With r2SCAN, we obtain for Be₂Am₂GeO₇ [No. 113] a n(Ge 4p) per atom summed over filled states of 1.0, a VBM-referenced center of mass of the occupied Ge 4p partial DOS of -6.32 eV, a n(O 2p) per atom summed over filled states of 4.9 and a VBM-referenced center of mass of the occupied O 2p partial DOS of -4.21 eV.